Calculated properties

rhombohedral LaSrAsS in R3m / HSE06 / ion-clamped dielectric constant 7.33 / refractive index 2.71 / birefringence δ 0.229 / sub-gap reflectivity R 0.212 / optical polarizability 18.6 Å³ per formula unit
tetragonal NbNdNaKO<sub>5</sub> in P4/nmm / r²SCAN / ion-clamped dielectric constant 3.37 / ε<sub>ion</sub> 9.56 / refractive index 1.84 / birefringence δ 0.059 / sub-gap reflectivity R 0.087 / optical polarizability 14.3 Å³ per formula unit
MgSnF4 in P-1 / r²SCAN / ion-clamped dielectric constant 2.91 / ε<sub>ion</sub> 22.6 / refractive index 1.70 / birefringence δ 0.134 / sub-gap reflectivity R 0.068 / optical polarizability 7.44 Å³ per formula unit
monoclinic Cd<sub>2</sub>Na<sub>4</sub>Si<sub>3</sub>O<sub>10</sub> in C2/c / r²SCAN / ion-clamped dielectric constant 2.71 / ε<sub>ion</sub> 3.62 / refractive index 1.65 / birefringence δ 0.024 / sub-gap reflectivity R 0.060 / optical polarizability 21.8 Å³ per formula unit
tetragonal Fe<sub>8</sub>CoZn<sub>3</sub>O<sub>16</sub> in P-4m2 / r2SCAN+U and HSE06 / ion-clamped dielectric constant 4.83 / ε<sub>ion</sub> 10.4 / refractive index 2.20 / birefringence δ 0.011 / sub-gap reflectivity R 0.140 / optical polarizability 40.4 Å³ per formula unit
trigonal PdRb<sub>2</sub>C<sub>2</sub> in P-3m1 / HSE06 / ion-clamped dielectric constant 4.17 / refractive index 2.04 / birefringence δ 0.620 / sub-gap reflectivity R 0.117 / optical polarizability 16.2 Å³ per formula unit
trigonal BiCrP<sub>2</sub>O<sub>8</sub> in P-3m1 / HSE06 / ion-clamped dielectric constant 3.66 / refractive index 1.91 / birefringence δ 0.004 / sub-gap reflectivity R 0.098 / optical polarizability 16.6 Å³ per formula unit
TaMo2O8 in Cm / HSE06 / ion-clamped dielectric constant 4.09 / refractive index 2.02 / birefringence δ 0.213 / sub-gap reflectivity R 0.114 / optical polarizability 21.4 Å³ per formula unit
orthorhombic Mn<sub>2</sub>Na<sub>4</sub>O<sub>5</sub> in Fddd / r2SCAN+U and HSE06 / ion-clamped dielectric constant 3.53 / ε<sub>ion</sub> 4.25 / refractive index 1.88 / birefringence δ 0.317 / sub-gap reflectivity R 0.093 / optical polarizability 14.3 Å³ per formula unit
hexagonal Sm<sub>3</sub>NaGeS<sub>7</sub> in P6<sub>3</sub> / HSE06 / ion-clamped dielectric constant 6.24 / refractive index 2.50 / birefringence δ 0.039 / sub-gap reflectivity R 0.183 / optical polarizability 39.4 Å³ per formula unit
BaNiIrO6 in P312 / HSE06 / ion-clamped dielectric constant 6.66 / refractive index 2.58 / birefringence δ 0.887 / sub-gap reflectivity R 0.195 / optical polarizability 19.9 Å³ per formula unit
monoclinic Ca<sub>2</sub>BaF<sub>6</sub> in C2/m / r²SCAN / ion-clamped dielectric constant 1.98 / ε<sub>ion</sub> 4.93 / refractive index 1.41 / birefringence δ 0.021 / sub-gap reflectivity R 0.029 / optical polarizability 10.2 Å³ per formula unit